First-principles data

RPBE//r2SCAN+rVV10 gives the reaction Al(tfac)2* + F* + Htfac(g) → Al(tfac)3* + HF(g) (tfac = trifluoroacetylacetonate) at a top Al atom (originally bonded to 6 F) on six-coordinate site of α-AlF₃(011̄2) (surface area of 1.92 nm² per cell) (remark: not checked against measurements; a state may be metastable) a reaction energy of the ligand's uptake of 1.63 eV.
ωB97M-V//r2SCAN+rVV10 gives the reaction MgCl2* + PEt3(g) → MgCl2(PEt3)* at a top Mg atom (originally bonded to 5 O) on adsorbate-free MgO(100) (surface area of 1.41 nm² per cell) (remark: not checked against measurements; a state may be metastable) a reaction energy of the ligand's uptake of -1.02 eV.
r2SCAN+rVV10 predicts that the reaction Ni* + Cl* + CH3OH(g) → Ni(OCH3)* + HCl(g) at the added Ni atom (originally bonded to 4 Cl) on (101̄4) NiCl₂ with one additional NiCl₂ unit (surface area of 1.44 nm² per cell) (remark: not checked against measurements) has a reaction energy of the ligand's uptake of 0.20 eV.
RPBE//r2SCAN+rVV10 predicts that the reaction Mg* + Cl* + Htfac(g) → Mg(tfac)* + HCl(g) (tfac = trifluoroacetylacetonate) at a top Mg atom (originally bonded to 5 Cl) on MgCl₂(101̄4) surface (surface area of 1.56 nm² per cell) (remark: not checked against measurements) has a reaction energy of the ligand's uptake of 0.42 eV.
HSE06-D3(BJ)//r2SCAN+rVV10 predicts that the reaction Cu(SMe2)* + SMe2(g) → Cu(SMe2)2* at a top Cu atom (originally bonded to 4 Cl) on CuCl₂(001) surface (surface area of 1.67 nm² per cell) (remark: not checked against measurements; a lower magnetic state may exist; a state may be metastable; its electronic state is in doubt) has a reaction energy of the ligand's uptake of -0.45 eV.
ωB97M-V//r2SCAN+rVV10 gives the reaction Al* + THF(g) → Al(THF)* at a top Al atom (originally bonded to 3 F and 3 O) on fluorinated α-Al2O3(0001), with 10.2 F per nm² (in a rebuilt form of the surface, 1.37 nm² cell) (remark: not checked against measurements; the surface has many rebuilt forms, and lower ones may exist) a reaction energy of the ligand's uptake of -2.33 eV.
HSE06-D3(BJ)//r2SCAN+rVV10 predicts that the reaction Zr* + F* + Si(CH3)3(OCH3)(g) → Zr(OCH3)* + SiF(CH3)3(g) at a top Zr atom (originally bonded to 6 F; already out on the surface, 6.4 Å from its lattice site) on fluorinated monoclinic ZrO2(-111), with 18.0 F per nm² (in a rebuilt form of the surface, 1.33 nm² cell) (remark: not checked against measurements; includes a rearrangement of the surface; the surface has many rebuilt forms, and lower ones may exist; the surface is metastable, as it has a lower form) has a reaction energy of the ligand's uptake of -0.21 eV.
ωB97M-V//r2SCAN+rVV10 predicts that the reaction Hf* + PMe3(g) → Hf(PMe3)* at a top Hf atom (originally bonded to 6 F) on a-HfOF₂ (surface area of 1.39 nm² per cell) (remark: not checked against measurements; one site of one small amorphous model) has a reaction energy of the ligand's uptake of -1.24 eV.
r2SCAN+rVV10 gives the reaction GaBr2* + F* + SiBr4(g) → GaBr3* + SiFBr3(g) at a top Ga atom (originally bonded to 5 F) on GaF₃(011̄2) slab at its fivefold-coordinated site (surface area of 2.01 nm² per cell) (remark: not checked against measurements; a state may be metastable) a reaction energy of the ligand's uptake of 0.35 eV.
rev-vdW-DF2//r2SCAN+rVV10 predicts that the reaction In(CH3CN)* + CH3CN(g) → In(CH3CN)2* at a top In atom (originally bonded to 6 F) on InF₃(011̄2) surface (surface area of 1.17 nm² per cell) (remark: not checked against measurements; a state may be metastable) has a reaction energy of the ligand's uptake of 0.00 eV.
r2SCAN+rVV10 gives the reaction Hf* + dmpe(g) → Hf(dmpe)* (dmpe = 1,2-bis(dimethylphosphino)ethane) at a top Hf atom (originally bonded to 4 O and 3 Cl) on chlorinated (1̄11)-oriented slab of monoclinic HfO₂ with 9.2 × 10¹⁴ chlorine atoms per cm² (surface area of 1.31 nm² per cell) (remark: not checked against measurements; includes the strain of a crowded layer; may include a rearrangement of the surface) a reaction energy of the ligand's uptake of -2.21 eV.
RPBE//r2SCAN+rVV10 predicts that the reaction Sn(dmae)* + F* + Hdmae(g) → Sn(dmae)2* + HF(g) (dmae = 2-dimethylaminoethoxide) at a top Sn atom (originally bonded to 5 O and 1 F) on fluorinated rutile SnO₂(110) (9.3 F/nm²) (surface area of 1.29 nm² per cell) (remark: not checked against measurements; a ligand is more a radical than an anion; a state may be metastable; its electronic state is in doubt; sensitive to the slab's thickness) has a reaction energy of the ligand's uptake of 3.31 eV.
r2SCAN+rVV10 predicts that the reaction Zr(OCH3)2* + F* + Si(CH3)3(OCH3)(g) → Zr(OCH3)3* + SiF(CH3)3(g) at a top Zr atom (originally bonded to 6 F) on β-ZrF4(-111) (1.80 nm² cell) (remark: not checked against measurements; a state may be metastable) has a reaction energy of the ligand's uptake of -0.14 eV.
RPBE//r2SCAN+rVV10 gives the reaction Y(NMe2)* + F* + HNMe2(g) → Y(NMe2)2* + HF(g) at a top Y atom (originally bonded to 3 O and 3 F) on fluorine-terminated bixbyite-type Y₂O₃(111) with a F surface density of 3.1 nm⁻² (surface area of 1.94 nm² per cell) (remark: not checked against measurements; a state may be metastable) a reaction energy of the ligand's uptake of 2.78 eV.
r2SCAN+rVV10 predicts that the reaction Pb(NMe2)* + F* + Ga(NMe2)3(g) → Pb(NMe2)2* + GaF(NMe2)2(g) at a top Pb atom (originally bonded to 7 F) on β-PbF₂(111) surface (surface area of 1.35 nm² per cell) (remark: not checked against measurements; may include a rearrangement of the surface) has a reaction energy of the ligand's uptake of 0.50 eV.
rev-vdW-DF2//r2SCAN+rVV10 predicts that the reaction Co* + N2H4(g) → Co(N2H4)* at the added Co atom (originally bonded to 4 Cl) on (101̄4) CoCl₂ with one additional CoCl₂ unit (surface area of 1.49 nm² per cell) (remark: not checked against measurements; its electronic state is in doubt) has a reaction energy of the ligand's uptake of -1.86 eV.
HSE06-D3(BJ)//r2SCAN+rVV10 predicts that the reaction Mn(C2H5)* + Cl* + C2H6(g) → Mn(C2H5)2* + HCl(g) at a top Mn atom (originally bonded to 5 Cl) on MnCl₂(101̄4) surface (surface area of 1.58 nm² per cell) (remark: not checked against measurements; a state may be metastable) has a reaction energy of the ligand's uptake of 2.70 eV.
rev-vdW-DF2//r2SCAN+rVV10 predicts that the reaction Ge(hfac)3* + Hhfac(g) → Ge(hfac)4* + H* (on O) at a top Ge atom (originally bonded to 5 O) on clean GeO₂(110) (rutile) (surface area of 1.43 nm² per cell) (remark: not checked against measurements; a state may be metastable; crowded by its periodic images; sensitive to the slab's thickness) has a reaction energy of the ligand's uptake of -0.12 eV.
ωB97M-V//r2SCAN+rVV10 gives the reaction La* + Cl* + CH3OH(g) → La(OCH3)* + HCl(g) at a top La atom (originally bonded to 8 Cl) on LaCl3(10-10) (1.96 nm² cell) (remark: not checked against measurements) a reaction energy of the ligand's uptake of 0.51 eV.
r2SCAN+rVV10 gives the reaction Ba(C2H5)* + F* + C2H6(g) → Ba(C2H5)2* + HF(g) at a top Ba atom (originally bonded to 7 F) on BaF2(111) (1.48 nm² cell) (remark: not checked against measurements) a reaction energy of the ligand's uptake of 3.24 eV.
rev-vdW-DF2//r2SCAN+rVV10 predicts that the reaction Ti(NMe2)* + F* + Ga(NMe2)3(g) → Ti(NMe2)2* + GaF(NMe2)2(g) at a top Ti atom (originally bonded to 4 O and 2 F) on fluorinated anatase TiO₂(101), with 10.3 F per nm² (surface area of 1.16 nm² per cell) (remark: not checked against measurements; a state may be metastable) has a reaction energy of the ligand's uptake of 0.45 eV.
r2SCAN+rVV10 gives the reaction In* + CH3SH(g) → In(SCH3)* + H* (on O) at a top In atom (originally bonded to 5 O) on In₂O₃ (bixbyite), (111) surface, no adsorbates (surface area of 1.78 nm² per cell) (remark: not checked against measurements; a state may be metastable) a reaction energy of the ligand's uptake of -1.55 eV.
rev-vdW-DF2//r2SCAN+rVV10 predicts that the reaction Si(OCH3)2* + CH3OH(g) → Si(OCH3)3* + H* (on O) at a top Si atom (originally bonded to 4 O) on amorphous SiO2 with 1.4 free OH per nm² (1.45 nm² cell) (remark: not checked against measurements; a state may be metastable; another Si also takes a fifth neighbour, which the equation doesn't show; one patch of a glass that a learned potential made; the site is in a strained three-membered ring; the surface is metastable, as it has a lower form) has a reaction energy of the ligand's uptake of -0.93 eV.
RPBE//r2SCAN+rVV10 predicts that the reaction CoCl* + F* + SiCl4(g) → CoCl2* + SiFCl3(g) at a top Co atom (originally bonded to 5 F) on CoF2(110) (1.25 nm² cell) (remark: not checked against measurements; a structure isn't fully relaxed; its electronic state is in doubt) has a reaction energy of the ligand's uptake of -0.49 eV.